According to HSEsol, YZn₂Ge₂ [Cmcm, no. 63] has a mean density of states in a window of roughly ±0.2 eV centred on EF of 0.246 states/eV per atom.

According to DFT-r2SCAN, YbCuAs₂(100) [P4/nmm, no. 129] (3.9 Å film) (remark: doubtful) has a mean density of states in a window of roughly ±0.2 eV centred on EF of 1.925 states/eV per atom.

At the v2-sregTM level, CaAu₂GaAl(100) [I4̄m2, no. 119] (8.3 Å film) shows a mean density of states in a window of roughly ±0.2 eV centred on EF of 0.564 states/eV per atom.

According to r²SCAN+SOC, Hf₅Ru₆Sn(001) [Immm, no. 71] (6.8 Å film) has a mean density of states in a window of roughly ±0.2 eV centred on EF of 0.688 states/eV per atom.